First-principles data

W₄SeTe₇ [Pm]; r²SCAN+rVV10; lattice parameter along the a axis 6.085 angstrom; lattice parameter b 3.513 angstrom; c-axis length 14.17 angstrom; mass density 9.363 g/cm^3; mean NN distance 2.679 angstrom; angle β between the conventional lattice vectors a and c 90.03 degrees